compound & space group & functional & result \\
\hline
rhombohedral Na$_{2}$LiWO$_{3}$F$_{3}$ & #146 & r2SCAN meta-GGA & volumetric mass density 4.610 g cm⁻³; ⟨d$_{NN}$⟩ 1.994 Å; cell parameter a 5.320 Å; c 15.07 Å; avg. distance from Na to its 6 NNs 2.322 Å; avg. distance from Li to its 6 NNs 2.121 Å \\
GaInAl2O6 & P-3m1 & HSE06 hybrid DFT & volumetric mass density 5.474 g cm⁻³; ⟨d$_{NN}$⟩ 1.910 Å; cell parameter a 3.152 Å; c 11.79 Å; mean distance d$_{avg}$ of the 6 nearest atoms from the Ga site 2.055 Å \\
rhombohedral ScSb$_{3}$Se$_{2}$Te$_{4}$ & #160 & r²SCAN+D3(BJ) & volumetric mass density 5.980 g cm⁻³; ⟨d$_{NN}$⟩ 2.928 Å; cell parameter a 4.147 Å; c 60.32 Å; mean distance d$_{avg}$ of the 6 nearest atoms from the Sc site 2.859 Å \\
orthorhombic MgCu$_{5}$ & #65 & r2SCAN meta-GGA & volumetric mass density 7.627 g cm⁻³; ⟨d$_{NN}$⟩ 2.545 Å; cell parameter a 3.691 Å; cell length b 10.89 Å; c 3.704 Å; mean distance d$_{avg}$ of the 12 nearest atoms from the Cu site 2.594 Å \\